r2SCAN gives In₂O₅P (P1̄, no. 2) a shear modulus of 52 GPa and an elastic modulus (E) of 133 GPa.